Crystal & Symmetry & System & Functional & Atomic volume [Å³ per atom] \\
\hline
ordered YSc$_{0.5}$In$_{0.5}$N$_2$ & P4/mmm, No. 123 & biaxial ε$_∥$ = -0.5%, (001) plane & PET-MAD-S 1.6 (machine-learned potential) & 13 \\
Mg1 Mo2 O4 & Fd$\bar{3}$m, No. 227 & under an applied pressure of 9 GPa & GGA-PBEsol & 11 \\